r2SCAN run on Hf2Ta2C3(101) (C2/m, no. 12), slab: large finished: F adsorption energy (r2SCAN) = -2.336 eV
r2SCAN run on Ni2MnGa(112) (I4/mmm, no. 139), slab: large finished: O adsorption energy (r2SCAN) = -0.38 eV
HSE06 run on aluminum tantalate (C2/m, no. 12) finished: net spin moment = 0.0 μB per atom
r2SCAN run on Ru2BeGe (Fm-3m) finished: bulk modulus K = 248 GPa
HSE06 run on CaGe(PO4)2 (C2/c, no. 15) finished: calculated smallest valence-to-conduction band separation at the same k-point = 6.70 eV
r2SCAN run on GdP5 (P21/m, no. 11) finished: calculated smallest valence-to-conduction band separation at the same k-point = 0.44 eV, calculated E_gap with SO coupling = 0.26 eV
HSE06 run on Sr24MgIr7O48 (P-1, no. 2) (remark: the magnetic order is undecided) finished: largest local moment = 1.29 μB, magnetization = 0.07 T, energy by which FM order is favored over the best competing order = -9 meV per magnetic atom
r2SCAN+rVV10 run on AgBi3 (R-3m, no. 166) finished: net spin moment = 0.0 μB per atom
r2SCAN+rVV10 run on Hg2ZnS3(22-1) (Cc, no. 9) finished: surface energy per unit area = 0.5 J/m2
r2SCAN run on Sr7GaRu8F48 (P1, no. 1) finished: mass per unit volume = 4.63 g cm⁻³, E_compound − E_competing phases = 37 meV/atom, cohesive energy E_c = 4.46 eV atom⁻¹, N(E_F) = 0.27 per eV per atom
r2SCAN run on Ca5MgO6 (C2/m, no. 12) finished: volume = 13 Å^3/atom
r2SCAN+rVV10 run on CaGeI4 (C2/m, no. 12), neutral missing Ge atom (V_Ge) finished: change in net magnetic moment per vacancy = 1.97 μB